Simulation summary

Ta8Co2AlGa (space group #89) (-2% isotropic strain within the (001) plane) was studied in DFT-r2SCAN, where its lattice strain perpendicular to the (001) planes equals 1.253 %.
Within DFT-PBEsol, Sc3CoAg2 (space group P4/mmm) (+2.25% biaxial strain in the (001) plane) is found to have a lattice strain perpendicular to the (001) planes of -2.840 %.
Mo4CrMn3 (space group P4/mmm) (+3% biaxial strain in the (001) plane) was studied in DFT-r2SCAN (remark: doubtful), where its lattice strain perpendicular to the (001) planes equals -3.356 %.
Within DFT-HSE06, BeCu2GeS4 (space group #82) (-1% isotropic strain within the (001) plane) is found to have a lattice strain perpendicular to the (001) planes of 1.070 %.
Within DFT-r2SCAN, Nb4VRh5 (space group #123) (+0.75% isotropic strain within the (001) plane) is found to have a lattice strain perpendicular to the (001) planes of -0.667 %.
Within DFT-r2SCAN, alpha-NbPd3 (-2.4% isotropic strain within the (001) plane) is found to have a lattice strain perpendicular to the (001) planes of 2.608 %.
Ta2Nb5 (space group #139) (-2% isotropic strain within the (001) plane) was studied in DFT-r2SCAN, where its lattice strain perpendicular to the (001) planes equals 2.263 %.
Within DFT-PBEsol, EuNiSn3 (space group I4mm) (+1.6% biaxial strain in the (001) plane) is found to have a lattice strain perpendicular to the (001) planes of -1.506 %.
Within DFT-PBEsol, VFeNi2 (space group P4/mmm) (+1% biaxial strain in the (001) plane) (remark: doubtful) is found to have a lattice strain perpendicular to the (001) planes of -0.923 %.
Within DFT-r2SCAN, RuRh8 (space group #139) (-1% isotropic strain within the (001) plane) is found to have a lattice strain perpendicular to the (001) planes of 0.878 %.
Zr2Co2Ni (space group #71) (+1.6% isotropic strain within the (001) plane) was studied in DFT-r2SCAN, where its lattice strain perpendicular to the (001) planes equals -1.855 %.
ZrCd2 (space group I41/amd) (-2.25% biaxial strain in the (001) plane) was studied in DFT-r2SCAN, where its lattice strain perpendicular to the (001) planes equals 3.130 %.